Computed values

Sn3Ge7Si2 (Cm), Al substituting for Ge (site 3 of 7), 1 in 21 / r2SCAN / lattice parameter a: 13.79 Å / unit-cell parameter b: 4.118 Å / unit-cell edge length c: 11.79 Å / average bond length at the dopant site (4 nearest neighbors): 2.507 Å / volume change per atom: 0.154 %
rock-salt InSe, substitutional vanadium impurity at the In site, x_V = 25% / r2SCAN / lattice parameter a: 5.751 Å / average bond length at the dopant site (6 nearest neighbors): 2.876 Å / volume change per atom: -5.520 %
Ni2SiO4 (Fd-3m), Cu substituting for Ni, 1 in 8 / HSE06 / lattice parameter a: 8.054 Å / average bond length at the dopant site (6 nearest neighbors): 2.081 Å / volume change per atom: 0.268 %
kesterite Cu2ZnGeS4 (I-4), substitutional Ti impurity at the Ge site, 1 in every 4 substituted / r2SCAN / lattice parameter a: 5.314 Å / unit-cell edge length c: 10.54 Å / average bond length at the dopant site (4 nearest neighbors): 2.293 Å / volume change per atom: 0.409 %
monoclinic Ca2Mg3Au2Ga (Cm) / r2SCAN / lattice parameter a: 10.45 Å / unit-cell parameter b: 4.381 Å / unit-cell edge length c: 7.929 Å
tetragonal AgInSnTe4 (I-4), substitutional Ga impurity at the Sn site, 1 in every 5 substituted / r2SCAN / lattice parameter a: 6.274 Å / unit-cell edge length c: 12.30 Å / average bond length at the dopant site (4 nearest neighbors): 2.635 Å / volume change per atom: -1.754 %
tetragonal MgC2 (P4_2/mnm), substitutional Be impurity at the Mg site, x_Be = 12.5% / HSE06 (remark: doubtful: the cell's symmetry or starting geometry may have kept it from a lower structure) / lattice parameter a: 3.870 Å / unit-cell edge length c: 4.962 Å / average bond length at the dopant site (2 nearest neighbors): 1.754 Å / volume change per atom: -2.740 %
CaSn2 (R-3m), Cd substituting for Sn (6-fold site), 1 in 16 / r2SCAN / lattice parameter a: 4.513 Å / unit-cell edge length c: 31.29 Å / average bond length at the dopant site (6 nearest neighbors): 2.994 Å / volume change per atom: -0.536 %
SrLaAuGe (F-43m), Sb substituting for Ge, 1 in 8 / r2SCAN / lattice parameter a: 7.614 Å / average bond length at the dopant site (8 nearest neighbors): 3.371 Å / volume change per atom: 1.199 %
monoclinic SrGaF5 (C2/c), substitutional O impurity at the F site (site 3 of 3), 1 in every 20 substituted / r2SCAN / lattice parameter a: 9.282 Å / unit-cell parameter b: 6.655 Å / unit-cell edge length c: 7.787 Å / d_avg (doped site to nearest atom): 1.864 Å / volume change per atom: 0.526 %
Sc2Ir3Rh3B4 (P2/m) / PBEsol / lattice parameter a: 5.318 Å / unit-cell parameter b: 3.053 Å / unit-cell edge length c: 9.274 Å
triclinic CdHgC4N4Se4 (P1), substitutional S impurity at the Se site, 1 in every 8 substituted / r2SCAN / lattice parameter a: 4.587 Å / unit-cell parameter b: 8.614 Å / unit-cell edge length c: 8.632 Å / d_avg (doped site to nearest atom): 1.634 Å / volume change per atom: -1.227 %